Compound, Space group, System, Method, Remark, Result
inverse spinel NiFe2O4, Imma, at 300 K, r2SCAN+U, -, phonon frequency at 50% of cumulative κ_lat (grain size 100 nm) 112 cm^-1; phonon frequency at 90% of cumulative κ_lat (grain size 100 nm) 272 cm^-1
SrBiO3, R-3c, conduction electrons, r2SCAN with spin–orbit coupling, "The undoped crystal's own electrons and holes change the coefficient by 10 μV/K or more up to 10²¹ per cm³ at 300 K, up to 10²¹ at 600 K and up to 10²¹ at 900 K, and the second set's often at heavier doping and lower temperature too. Those values, of which some even have their sign reversed, hang on the overlap, and on giving electrons and holes the same relaxation time. r2SCAN can close a real gap. HSE06 gives these bands no gap", Seebeck coefficient at 600 K and a carrier concentration of 1e+18 cm⁻³ 7 uV/K; Seebeck coefficient at 600 K and a carrier concentration of 1e+19 cm⁻³ 7 uV/K; Seebeck coefficient at 600 K and a carrier concentration of 1e+20 cm⁻³ 7 uV/K; Seebeck coefficient at 600 K and a carrier concentration of 1e+21 cm⁻³ 3 uV/K